Within r2SCAN, TiMoAuAl (Pmmm) is found to have an aluminum 3p occupation number per atom of 2.4 and an occupied Al 3p band centre relative to EF of -3.39 eV.
Within r2SCAN, PaIrAl5 (P4/mmm) is found to have a protactinium 6d occupation number per atom of 3.8, an occupied Pa 6d band centre relative to EF of -3.00 eV, a protactinium 5f occupation number per atom of 1.7, an occupied Pa 5f band centre relative to EF of -0.72 eV, an iridium 5d occupation number per atom of 8.1 and an occupied Ir 5d band centre relative to EF of -3.59 eV.
Ti5Pd4In (Pmmm) was studied in r2SCAN, where its indium 5p occupation number per atom equals 2.6 and its occupied In 5p band centre relative to EF equals -3.13 eV.
Within r2SCAN, KSc(SO4)2 (P-3m1) is found to have a potassium 3p occupation number per atom of 6.0, a potassium 3p band centre (filled states only, valence band top at zero) of -10.78 eV, a scandium 3d occupation number per atom of 1.2, a scandium 3d band centre (filled states only, valence band top at zero) of -4.16 eV, a sulfur 3p occupation number per atom of 1.2 and a sulfur 3p band centre (filled states only, valence band top at zero) of -6.08 eV.
Within r²SCAN+rVV10, Tl2Pb2USe6 (C2/m) is found to have a thallium 6s occupation number per atom of 1.9, a thallium 6s band centre (filled states only, valence band top at zero) of -3.98 eV, a thallium 6p occupation number per atom of 1.0, a lead 6s occupation number per atom of 1.9, a lead 6s band centre (filled states only, valence band top at zero) of -6.62 eV and a lead 6p occupation number per atom of 1.6.
Within r2SCAN, VGa (P4/mmm) is found to have a vanadium 3d occupation number per atom of 3.9, an occupied V 3d band centre relative to EF of -2.05 eV, a gallium 4s occupation number per atom of 1.1, an occupied Ga 4s band centre relative to EF of -7.62 eV, a gallium 4p occupation number per atom of 2.4 and an occupied Ga 4p band centre relative to EF of -4.00 eV.
MgMnUO6 (P42nm) was studied in r²SCAN+U, where its manganese 3d occupation number per atom equals 4.7, its manganese 3d band centre (filled states only, valence band top at zero) equals -3.97 eV, its uranium 6d occupation number per atom equals 1.6, its uranium 6d band centre (filled states only, valence band top at zero) equals -3.72 eV, its uranium 5f occupation number per atom equals 2.4 and its uranium 5f band centre (filled states only, valence band top at zero) equals -2.07 eV.
Nb2CBi2 (R-3m) was studied in r²SCAN+rVV10, where its niobium 4d occupation number per atom equals 4.1, its occupied Nb 4d band centre relative to EF equals -3.06 eV, its carbon 2p occupation number per atom equals 3.2, its occupied C 2p band centre relative to EF equals -4.59 eV, its bismuth 6s occupation number per atom equals 1.8 and its occupied Bi 6s band centre relative to EF equals -10.87 eV.
Rb3BrCl6 (Pbam) was studied in r²SCAN+rVV10, where its rubidium 4p occupation number per atom equals 6.0, its rubidium 4p band centre (filled states only, valence band top at zero) equals -8.95 eV, its bromine 4p occupation number per atom equals 4.3, its chlorine 3p occupation number per atom equals 5.5 and its chlorine 3p band centre (filled states only, valence band top at zero) equals -1.43 eV.
Within r²SCAN+rVV10, C13H17NO4 (P-1) is found to have a carbon 2p occupation number per atom of 2.7, a carbon 2p band centre (filled states only, valence band top at zero) of -4.56 eV, a hydrogen 1s occupation number per atom of 0.7, a hydrogen 1s band centre (filled states only, valence band top at zero) of -5.06 eV, an oxygen 2p occupation number per atom of 4.4 and an oxygen 2p band centre (filled states only, valence band top at zero) of -3.66 eV.
Within r2SCAN, chinleite-(Nd) (NaNd(SO4)2·H2O) is found to have an oxygen 2p occupation number per atom of 4.9 and an oxygen 2p band centre (filled states only, valence band top at zero) of -2.68 eV.
Within r2SCAN, SrMg2O3 (Immm) is found to have an oxygen 2p occupation number per atom of 5.5 and an oxygen 2p band centre (filled states only, valence band top at zero) of -1.71 eV.
Within r2SCAN, YTiSn (P4/nmm) is found to have a tin 5p occupation number per atom of 3.3 and an occupied Sn 5p band centre relative to EF of -2.32 eV.
Cs7Fe4F15 (P21/c) was studied in r²SCAN+U, where its cesium 5p occupation number per atom equals 6.0, its cesium 5p band centre (filled states only, valence band top at zero) equals -8.34 eV, its iron 3d occupation number per atom equals 6.2, its iron 3d band centre (filled states only, valence band top at zero) equals -3.41 eV, its fluorine 2p occupation number per atom equals 5.8 and its fluorine 2p band centre (filled states only, valence band top at zero) equals -4.70 eV.
HfMo2Ga2 (P4/mbm) was studied in r2SCAN, where its hafnium 5d occupation number per atom equals 2.9, its occupied Hf 5d band centre relative to EF equals -2.41 eV, its molybdenum 4d occupation number per atom equals 5.4, its occupied Mo 4d band centre relative to EF equals -2.27 eV, its gallium 4s occupation number per atom equals 1.0 and its occupied Ga 4s band centre relative to EF equals -7.64 eV.
NaGdAs2O7 (C2) was studied in r2SCAN, where its gadolinium 5d occupation number per atom equals 1.1, its gadolinium 5d band centre (filled states only, valence band top at zero) equals -2.62 eV, its gadolinium 4f occupation number per atom equals 7.1, its gadolinium 4f band centre (filled states only, valence band top at zero) equals -1.69 eV, its arsenic 4s occupation number per atom equals 0.5 and its arsenic 4s band centre (filled states only, valence band top at zero) equals -8.13 eV.